First-principles data

We ran r²SCAN on an H atom (neighbours Ga at 1.64 Å (which has 4 O), Zn at 1.84 Å (4 O); nearest O at 2.45 and 2.48 Å) at interstitial H (charge -1; as H on metal; nearest metals Ga at 1.6 Å, Zn at 1.8 Å, Zn at 2.5 Å, Ga at 2.6 Å and Zn at 2.7 Å) in amorphous InGaZnO4 (cooled at 3 K/ps) (remark: such values missed their lab check, which had only other elements; a learned potential made the glass; usually not the lowest form at this charge) and found that its C_Q (e²qQ/h) of ²H is 0.054 MHz and its η (EFG) is 0.51.